AlN(0001) slab with three F adatoms per four first-layer Al atoms, Al atom (bonded to 3 Cl, and to 2 F of the surface) of intact adsorbed AlCl3, coverage 1.00 per nm² by r2SCAN ΔSCF on r2SCAN+rVV10 geometries (remark: its lab check passed, but had no case like this; the slab has an unscreened polarization field; partly dissociated, with a bond stretched by over 18%; at best metastable, as a reacted form is lower; a bond of the surface opens) => final-state (screening) part of the Al 2p3/2 shift (relative to the substrate's own line) 0.71 eV